DFT results

crystal & space group & measured & functional & result \\
\hline
trigonal CsAu$_3$Se$_2$ & P$\bar{3}$m1 & - & DFT-PBEsol & volumetric mass density 8.24 g/cc \\
trigonal HgRe$_2$O$_8$ & P$\bar{3}$ & HgRe2O8 (phase not stated): density 6.95 g/cm³ & r²SCAN+rVV10 & volumetric mass density 6.13 g/cc; atomisation energy per atom 5.06 eV/atom \\